Simulation summary

ScCd3AlO6 (#160), at 16 GPa | r²SCAN | softest optical mode frequency at q = 0 (negative if unstable) -46.82 cm-1